Formula & Space group & Functional & Theoretical energy band gap [eV] \\
\hline
BaCu$_{2}$Ni & R$\bar{3}$m, no. 166 & HISS & 0.0 \\